GGA-PBEsol predicts that a supported Mo_6 cluster on bare m-ZrO2(-111) (most stable cluster geometry obtained, surface reaction not included) (remark: the same calculation in r2SCAN+rVV10 missed its lab check) has an E/atom above the bulk metal of 2.24 eV, an average binding energy per atom of the supported cluster, free-atom reference (positive = bound) of 4.88 eV, a fragmentation energy into adsorbed clusters of 4 and 2 atoms of 3.27 eV and a fragmentation energy into adsorbed clusters of 3 and 3 atoms of 3.82 eV.